Calculated properties

| Formula | Space group | Method | Optical absorption per unit volume of a small spherical particle in water between 400 and 700 nm [μm²/μm³] | Optical absorption per unit volume of a small spherical particle in water between 700 and 1350 nm [μm²/μm³] |
|---|---|---|---|---|
| Zr<sub>2</sub>Ag | Cmcm | DFT-r2SCAN | 15 | 4.3 |